Computed values

Li₂CePt₂As₂ (space group R3̄m, No. 166) / DFT (r2SCAN) / total magnetic moment per atom 0.12 μB per atom
K₃Os₂Ta₂O₁₃ (space group I4/mmm, No. 139) / DFT (r2SCAN) / calculated density 7.18 g/cm3 / E_compound − E_competing phases 122 meV/atom / atomisation energy per atom 5.57 eV atom⁻¹ / total density of states (TDOS) at E_F 0.32 per eV per atom
Rb₂SrS₄ (space group I4̄2d, No. 122) / DFT (r2SCAN) / ε_elec from r2SCAN 3.26
ZnTe (zinc telluride) / a fit to the RPA's screening (on r2SCAN's bands) / screening wavenumber 1.18 Å⁻¹
Li3CuS2 (space group Pn-3m) / hybrid DFT (HSE06) / calculated lowest direct bandgap 2.71 eV
MnFe₃As₄ (space group Pm, No. 6) / DFT (r2SCAN) (remark: the magnetic order is undecided) / largest atom-resolved magnetic moment 3.20 μB / μ_0M 0.10 T / abs(P(E_F)) 75 % / E(lowest non-FM order) − E(FM) -74 meV per magnetic atom
Mn(BF₄)F (space group P4/n, No. 85) / r2SCAN+U+rVV10 / formation energy per atom -3.02 eV atom⁻¹
TcNiSi (space group Pnma) / the RPA on formation and cohesion (on PBEsol's orbitals) / RPA-calculated E_form -0.43 eV atom⁻¹
SrMnBr4 (space group P2/m) / r2SCAN+U+rVV10 / volume 31.5 Å3/atom
Co(HF₂)₃ (space group C2/m, No. 12) / r2SCAN+U / total magnetic moment per atom 0.00 μB per atom
inverse spinel cobalt ferrite (space group Imma, No. 74) / DFT (r2SCAN) / volume 10.3 Å3/atom
SmAg₄In₃ (space group Im3̄m, No. 229) / DFT (r2SCAN) (remark: 4f moments left out) / total magnetic moment per atom 0.00 μB per atom
NaBaP (space group P6̄2m, No. 189) / hybrid DFT (HSE06) / formation energy per atom -0.90 eV atom⁻¹
ZrNi₂ZnSb₂ (space group I4̄2d, No. 122) / DFT (PBE) / calculated density 7.66 g/cm3 / atomisation energy per atom 4.18 eV atom⁻¹ / total density of states (TDOS) at E_F 0.05 per eV per atom
CsP₂N₃F₂ (space group P31m, No. 157) / DFT (r2SCAN) / B_0 38 GPa
ordered MnI₁.₅Cl₀.₅ (space group C2, No. 5) / r2SCAN+U+rVV10 / volume 36.3 Å3/atom
Cs₂HgNiCl₆ (space group I4/mmm, No. 139) / hybrid DFT (HSE06) / calculated lowest direct bandgap 2.66 eV
LiPdAl₂ (space group Fm3̄m, No. 225) / DFT (PBE) / calculated density 4.88 g/cm3 / atomisation energy per atom 3.68 eV atom⁻¹ / total density of states (TDOS) at E_F 0.23 per eV per atom
PrRu₂In₂B (space group P4/mmm, No. 123) / DFT (PBE) / calculated density 8.60 g/cm3 / E_compound − E_competing phases 76 meV/atom / total density of states (TDOS) at E_F 0.40 per eV per atom
La2CH2 (space group Pnma) / r2SCAN+rVV10 / volume 17.1 Å3/atom
Ni3Se2S (space group P63/mmc), double counting: following, kelvin: 600 / PBEsol+DMFT at 600 K / magnetic-ion PDOS normalized to the total DOS at the poorer DMFT gap edge (0 when the gap is absent or determined by a wide band) 0.0 %
FeVO₄ (iron vanadate) (space group F4̄3m, No. 216) / r2SCAN+U / calculated density 2.05 g/cm3 / E_compound − E_competing phases 57 meV/atom [experimental value: FeVO4 (P-1): density = 3650 kg/m³, or 3.65 g/cm³]
NaNbO3 (space group R3c) / DFT (r2SCAN) / formation energy per atom -2.74 eV atom⁻¹ [experimental value: NaNbO3 (orthorhombic, Pbcm): formation enthalpy = -1287 kJ/mol, or -2.668 eV/atom (298 K)]
Li2Si2O5 (space group C2221) / hybrid DFT (HSE06) / calculated band gap 7.01 eV